1. TiMnAl (space group Imma), (211) surface: r2SCAN meta-GGA γ_surf 1.77 J m-2
2. RbSi5P3 (space group Pmmn): r2SCAN+rVV10 area-weighted mean surface energy from the Wulff construction 0.68 J m-2, percentage of total facet area from the dominant form in the equilibrium morphology 50 %, Wulff shape flatness 2.02, elongation of the equilibrium crystal habit 1.19, ECS sphericity 0.82, formation energy at a particle size of 5 nm -0.142 eV per atom